Compound & System & Theory & N-H separation at the saddle point for the dissociating bond [Å] & d(H–Cl) at the transition state for the incipient bond [Å] & Absolute value of the transition-state imaginary frequency, frozen slab [cm⁻¹] & net charge on the adsorbate at the saddle point (Bader partitioning) [e] & ZPE(TS) − ZPE(reactant state) [eV] \\
\hline
N$_{2}$H$_{4}$* + Cl* → NH$_{2}$NH* + HCl* over Rh(211) at an Cl precoverage of 5.6 per nm² & 1.07 nm² surface supercell & rev-vdW-DF2 & 2.43 & 1.33 & 432 & 0.04 & -0.17 \\